Computed values

With r2SCAN, we obtain for Heusler Fe₂MnSi(331) surface a work function of 4.2 eV.
Calculations on the (151) surface of Ta5Mo4B2 (Cmmm) with r2SCAN yield a work function of 4.1 eV.
Calculations on La₂RuN₃(023) surface (C2/c) with r2SCAN+rVV10 yield a work function of 2.8 eV.
With PBEsol, we obtain for MgCu₂Si₂(103) surface (I4/mmm) a work function of 4.6 eV.